rhombohedral SrCN₂(011̄2) on orthorhombic Sr₂Sn(100) was studied in r2SCAN+rVV10 with HSE06 band edges, where its valence band lineup (film measured from the substrate) equals -3.42 eV and its conduction band lineup (film measured from the substrate) equals 0.456 eV.
Within r2SCAN+rVV10 with HSE06 band edges, tetragonal TlInTe₂(100) on trigonal BaMg₂P₂(0001) is found to have a valence band lineup (film measured from the substrate) of -0.737 eV and a conduction band lineup (film measured from the substrate) of -1.58 eV.
Within r2SCAN+rVV10 with HSE06 band edges, P2/c GdTaO4(001) on I-4 Cu2ZnSnS4(100), fit 2 (remark: 4f levels left out) is found to have a valence band lineup (film measured from the substrate) of -2.52 eV and a conduction band lineup (film measured from the substrate) of 1.76 eV.
cubic MgAl₂O₄(110) on cubic MgSe(100) was studied in r2SCAN+rVV10 with HSE06 band edges, where its valence band lineup (film measured from the substrate) equals -2.98 eV and its conduction band lineup (film measured from the substrate) equals 1.76 eV.
cubic GeTe(100) on cubic GaAs(110) was studied in r2SCAN+rVV10 with HSE06 band edges, where its valence band lineup (film measured from the substrate) equals 0.0458 eV and its conduction band lineup (film measured from the substrate) equals -0.979 eV.
Within r2SCAN+rVV10 with HSE06 band edges, trigonal MgBr₂(0001) on orthorhombic ScAlN₂(010) [wurtzite (10-10)] is found to have a valence band lineup (film measured from the substrate) of -3.91 eV and a conduction band lineup (film measured from the substrate) of -2.66 eV.
Within r2SCAN+rVV10 with HSE06 band edges, cubic GaSb(110) on tetragonal ZrO₂(001), coincidence cell 2 is found to have a valence band lineup (film measured from the substrate) of 4.22 eV and a conduction band lineup (film measured from the substrate) of -0.857 eV.
Within r2SCAN+rVV10 with HSE06 band edges, trigonal MgO₂H₂(0001) on rhombohedral Ga₂O₃(0001) is found to have a valence band lineup (film measured from the substrate) of -0.711 eV and a conduction band lineup (film measured from the substrate) of 1.20 eV.